First-principles data

MgZnO2 (Pmc21) with Ta on 6.25% of the Mg sites (1.3×10²¹ cm⁻³) (ordered alloy, periodic array of neutral dopants, at the undoped r2SCAN lattice, site symmetry 1, no spin-orbit coupling) was studied in DFT-r2SCAN (remark: not checked against measurements; another form is close in energy, and other methods may prefer it), where its mean energy E$_{d}$ − E$_{v}$ of the Ta-derived d level within the conduction band equals 4.84 eV, its lower edge of the Ta d level in the conduction band relative to the VBM equals 4.39 eV, its high-energy edge of the tantalum d level in the conduction band, measured from the top of the valence band equals 5.31 eV, its proportion of states occupied in the conduction-band Ta d level equals 0.0 % and its weight on the Ta site of the Ta d level in the CB equals 54 %.